1. amorphous SiO2 with 4.1 OH/nm², tetrakis(dimethylamido)zirconium adsorbed on a full inhibitor layer of bis(dimethylamino)dimethylsilane (bound by SiMe2(NMe2)2 + H* → SiC4H12N* + C2H7N; 2.1 per nm²), less one molecule per cell,, 1.45 nm² supercell: transition-state theory on rev-vdW-DF2//r2SCAN+rVV10 (remark: not checked against measurements; one patch of a glass that a learned potential made; the reference layer relaxed to a lower form; the slab has a lower form; with estimated vibrations) common logarithm of k_des in s⁻¹ for the molecularly adsorbed species leaving intact at 150 °C 12.1
2. a-Si3N4 slab terminated by NH2 (4.3 nm⁻²) and NH (4.3 nm⁻²), (tert-butyl)(dimethylamino)dimethylsilane adsorbed, 1.16 nm² supercell: transition-state theory on rev-vdW-DF2//r2SCAN+rVV10 (remark: not checked against measurements; one patch of a glass that a learned potential made; the slab has a lower form) common logarithm of k_des in s⁻¹ for the molecularly adsorbed species leaving intact at 150 °C 12.3
3. clean (111) facet of Cu, bis(ethylcyclopentadienyl)ruthenium adsorbed on a full inhibitor layer of butylphosphonic acid (bound by BuPO3H2 → PC4H10O3* + ½ H2; 5.4 per nm²), 1.48 nm² supercell: transition-state theory on optB88-vdW//r2SCAN+rVV10 (remark: not checked against measurements; with estimated vibrations) common logarithm of k_des in s⁻¹ for the molecularly adsorbed species leaving intact at 150 °C 9.9, common logarithm of k_des in s⁻¹ for the molecularly adsorbed species leaving intact at 250 °C 11.5, common logarithm of k_des in s⁻¹ for the molecularly adsorbed species leaving intact at 350 °C 12.6
4. clean TiN(100), bis(ethylbenzene)molybdenum adsorbed on a full inhibitor layer of acetic acid (bound by AcOH → C2H3O2* + ½ H2; 5.6 per nm²), 1.78 nm² supercell: transition-state theory on r2SCAN+rVV10 (remark: not checked against measurements; with estimated vibrations) common logarithm of k_des in s⁻¹ for the molecularly adsorbed species leaving intact at 150 °C 12.7
5. clean (0001) facet of Ru, tetrakis(dimethylamido)hafnium adsorbed on a full inhibitor layer of bis(dimethylamino)dimethylsilane (bound by SiMe2(NMe2)2 → SiC6H17N2* + ½ H2; 1.9 per nm²), 1.57 nm² supercell: transition-state theory on optB88-vdW//r2SCAN+rVV10 (remark: not checked against measurements; with estimated vibrations) common logarithm of k_des in s⁻¹ for the molecularly adsorbed species leaving intact at 150 °C 9.9, common logarithm of k_des in s⁻¹ for the molecularly adsorbed species leaving intact at 250 °C 11.7, common logarithm of k_des in s⁻¹ for the molecularly adsorbed species leaving intact at 350 °C 12.9
6. clean (110) facet of W, pentakis(dimethylamido)tantalum adsorbed on a full inhibitor layer of bis(dimethylamino)dimethylsilane (bound by SiMe2(NMe2)2 → SiC4H12N* + C2H6N*; 1.3 per nm²), 1.48 nm² supercell: transition-state theory on optB88-vdW//r2SCAN+rVV10 (remark: not checked against measurements; with estimated vibrations) common logarithm of k_des in s⁻¹ for the molecularly adsorbed species leaving intact at 150 °C 10.1, common logarithm of k_des in s⁻¹ for the molecularly adsorbed species leaving intact at 250 °C 12.0